Calculated properties

[r2SCAN+SOC] Nb5Pd2 (I4/mmm): density of states within about 0.2 eV of the Fermi level = 0.865 states/eV per atom
[DFT-PBEsol] Fe2Pd3Au (110) surface (P4/mmm), 7.7 Å slab (remark: doubtful): spin polarisation near the Fermi level = -63.23 %